Calculations on a Si vacancy with added 3 H near the interface of pseudomorphic Si0.75Ge0.25 on Si(001) (3.4 Å into the Si from interface 1) with TASK (remark: one site in one model; shallow levels aren't counted) yield a q(EF = E_VBM), Si0.75Ge0.25 of 0.00 e and an equilibrium charge state with EF at the conduction band edge of Si0.75Ge0.25 of -1 e.